Calculated properties

low-density a-InGaZnO₄ model with ρ = 5.53 g·cm⁻³, O atom (neighbours Ga at 1.83 Å (which has 4 O), Ga at 1.92 Å (4 O), In at 2.06 Å (5 O); 1.38 Å from the defect) at an O vacancy (charge +2; the missing O was bonded to 1 In, 2 Ga and 1 Zn; nearest metals Ga at 2.1 Å, Ga at 2.2 Å, In at 2.5 Å, Zn at 2.8 Å and Ga at 3.7 Å) by r2SCAN meta-GGA (remark: not checked against measurements; a learned potential made the glass; without the cell's charged background, about 0.2 eV higher per unit of positive charge; with the core hole its sign may differ) -> initial-state chemical shift of the O 1s binding energy from its mean in the defect-free film 0.67 eV, change in the atom's initial-state O 1s binding energy on introducing the defect 0.96 eV